First-principles data

1. trigonal Ga₃AsSb₂(112̄0) surface (space group P3m1), slab thickness = 8.5 Å: DFT-PBEsol ionisation energy 4.69 eV
2. rhombohedral Ga₂SeS (space group R3m), freestanding sheet, N = 3 layers: RPBE+D3(BJ) (remark: doubtful) ionisation energy 5.73 eV
3. 1T-SnSSe, freestanding sheet, N = 2 layers: DFT (LDA) (remark: doubtful) ionisation energy 6.50 eV
4. MoW₂S₆, neutral Mo on the W site (site 1 of 2) in a sheet, periodic cell with 27 atoms: HSE06@PBE ionisation energy 5.95 eV